Calculated properties

DFT (LDA) predicts that antipolar Pbca-Hf₀.₅Zr₀.₅O₂ with 6.25% of the host cations replaced by tin (clamped to the polar phase's (111) plane at 0% biaxial strain, in its own lowest orientation, one quasi-random Hf15Zr15Sn2O64 cell) (remark: not checked against measurements) has a calculated electronic band gap (counting any defect levels) of 3.8 eV.
LAK on r2SCAN geometries gives a Ga atom (bonded to 6 O; 2.61 Å from the defect) at interstitial H (charge -1; as a hydroxyl; nearest metals Ga at 2.4 Å, Ga at 2.6 Å, Ga at 2.8 Å, Ga at 2.8 Å and Ga at 2.9 Å) in amorphous Ga₂O₃ (remark: such values missed their lab check; a learned potential made the glass; metals trap two of the electrons) a ⁷¹Ga NMR quadrupolar coupling parameter C_Q of 12.8 MHz.
HISS predicts that Ca on Hf's site next to interstitial H in monoclinic HfO2 (P21/c) (net spin 0 μB at charge +1 and 1 μB at charge 0, in a metastable form at charge 0) (remark: one charge is never the lowest (negative U); one vibration describes it poorly; such values missed their lab check) has an effective mode energy in charge state +1, one-dimensional +1/0 configuration coordinate of 89 meV, a Huang–Rhys factor S for relaxation in charge state 0 from the geometry of charge state +1 of 120 and an effective mode energy in charge state 0, one-dimensional +1/0 configuration coordinate of 37 meV.
rev-vdW-DF2 predicts that atomic Cl on IrSi(011) (axes b < a < c, Si-terminated) precovered with 5.1 OH per square nanometre (1.57 nm² cell) (remark: this method missed its lab check on clean surfaces) has an adsorption energy (negative values indicate binding) of -2.84 eV and a coverage-induced change in adsorption energy from the clean surface (positive if weaker) of 0.81 eV.
PBEsol ΔSCF on r2SCAN geometries predicts that an O atom (bonded to 2 Hf at 2.15 to 2.17 Å and 3 Ti at 2.15 to 2.42 Å; 3.1 Å from the defect's centre; 1.4 Å outside the electrode's outer plane) at interstitial N (1.4 Å outside the electrode's outer plane) in a stack of monoclinic HfO2(001) between TiN(111) electrodes (remark: atoms' shifts narrowly missed their lab check; one small model of the interface; the oxide's binding energies are probably too high) has an O 1s XPS peak position in binding energy (EF = 0, calibrated to one measured peak) of 531.82 eV.
DFT-HSE06 predicts that the Cl interstitial in polar orthorhombic zirconium oxide (remark: a lower state may be missing; a charge may not be stable; the carriers may be the host's own; the host's gap may be too narrow; this method missed its lab check) has a (4-/3-) charge transition level above the VBM of 5.34 eV and a (4-/3-) charge transition level below the CBM of 0.19 eV.
optB88-vdW//rev-vdW-DF2 gives HN(CH₃)₂* → N(CH₃)₂* + H* on Al/Ru-terminated RuAl(110) (remark: not checked against measurements) a reaction energy with each species adsorbed separately of 0.03 eV.
PBEsol on r2SCAN geometries predicts that Cr on Si's site in RhSi (Pnma) (rich limits set by the pure elements or spontaneous vacancies, ignoring other compounds) (remark: not checked against measurements) has a heat of solution of bulk chromium at the Rh-rich limit of 1.56 eV and a heat of solution of bulk chromium at the Si-rich limit of 3.33 eV.
rev-vdW-DF2//r2SCAN+rVV10 predicts that the removal of one surface atom as GaCl(g) on initially bare GaAs(110), after adsorbing 6.7 HCl per nm² (1.35 nm² cell) (remark: not checked against measurements; a rebuilt layer, which a real surface needn't reach; an upper bound) has a removal energy of the most easily removed site found, with surface species providing any ligands of 1.69 eV.
r2SCAN + one-dimensional multiphonon theory with HSE06 coupling gives As incorporated on the Si sublattice adjacent to the H interstitial in 4H-carborundum (on the quasi-cubic site of Si, net spin 1 μB at charge +1 and 0 μB at charge 0, in a metastable form at charge +1) (remark: one charge is never the lowest (negative U); other routes probably dominate; such values missed their lab check badly, and real capture can be far faster) a direct nonradiative multiphonon electron capture cross section at T = 300 K, initial charge state +1 of 1.1e-21 cm².
RPBE gives lateral Al transport along the coincidence interface of the (111) face of Ir with the Si-terminated (111) face of 3C-SiC (matched at 4:3 surface cells, rotated by 30°, SiC strained by 1.9% and 1.9%) (remark: the same calculation in r2SCAN missed its lab check; an idealized interface) a Q = E_f + Em along [1̄01] (E_f = 0 if no defect must form) of 3.68 eV, a Q = E_f + Em along [12̄1] (E_f = 0 if no defect must form) of 3.68 eV, an activation energy in the easiest direction minus the bulk value of -0.17 eV and an activation energy of the triple product sδD_gb minus that of bulk diffusion (easiest direction) of -0.45 eV.
HSE06 ΔSCF on r2SCAN+rVV10 geometries predicts that a Si atom (in SiH3; bonded to 3 H, and to O of the surface) of reacted SiH4 (split into SiH3 (on O) and H (on Zn)) on hydroxylated wurtzite ZnO(0001), with 5.6 bridging OH per nm² (coverage 0.92 per nm²) (remark: not checked against measurements; the slab has an unscreened polarization field; other products may be lower) has a Si 2p3/2 core-level shift with respect to Si bound to 4 H atoms in gaseous SiH₄ of -3.24 eV.
r2SCAN+rVV10 gives an orthorhombic (Pca2_1) Hf₀.₅Zr₀.₅O₂(111) ferroelectric capacitor with Ru(0001) electrodes at zero bias (6 cation planes thick, ordered alloy, hcp Ru strained to fit the film, abrupt single-domain model, polarization counted from cubic fluorite, with Hf in place of all the outermost cations at its top interface, polarized away from the top interface, at the interface that the polarization points toward) (remark: not checked against measurements) an interlayer spacing between the last cation layer of the film and the first electrode layer of 2.80 Å, a buckling of the first electrode layer of 0.16 Å, a QTAIM charge per unit area on the closer half of the electrode of -0.77 e/nm², a mean Bader charge q_Bader of the film's outermost O of -1.27 e and a z(outermost O) − z(outermost cations) in the film (z pointing outward) of 0.79 Å.
HISS gives an O vacancy with added N near the interface of amorphous Al2O3 on bixbyite In2O3(001) (1.2 Å into the amorphous Al2O3 from interface 1) (remark: one site in one model; a lower structure may be missing; includes a wider rearrangement of the stack; not checked against measurements) an energy change on passivation, with atoms drawn from or returned to molecular N₂ and the Fermi energy at the bandgap center of bixbyite-phase In₂O₃ (negative if energy is released) of 2.28 eV and a passivation reaction energy (negative if exothermic) from NH3, releasing 3/2 H2 (Fermi level at mid-gap of bixbyite In2O3) of 3.50 eV.
binary-encounter-Bethe (BEB) theory on Hartree-Fock orbitals with an ωB97M-V threshold predicts that gaseous Se(NH2)(OtBu) (name: amido(tert-butoxo)selenium) (remark: this method missed its lab check) has a maximum total ionisation cross section by electron impact of 18.0 Å².
optB88-vdW on rev-vdW-DF2 geometries predicts that an ordered monolayer of the phosphonic acid C7H9O3P (R-PO(OH)2 → RPO3H* + ½ H2, R = benzyl) on adsorbate-free Ru(0001) surface (3.17 molecules per nm², 1 per cell) (remark: not checked against measurements) has a reaction energy per molecule relative to the uncoated surface and gas-phase molecules (negative = favorable) of -2.66 eV.